First-principles data

Within r2SCAN+rVV10, a single Mo adatom on two layers of pseudomorphic Zn on Cu(111) (remark: this method missed its lab check on metal adatoms; the adatom is metastable, as it's lower once it enters or rearranges the surface; functionals disagree on its spin; the added element's arrangement is assumed) is found to have an atomic adsorption energy with respect to the isolated atom (negative means binding) of -1.790 eV.

SiH₃ coadsorbed with a pre-existing Cp adlayer (1.3 per nm²) on Ni/Si-terminated NiSi(111) (periodic surface cell of 1.54 square nanometres) was studied in rev-vdW-DF2, where its shortest Si_ads–Si_surf distance equals 2.36 Å and its d(Si–H) in the adsorbate equals 1.50 Å.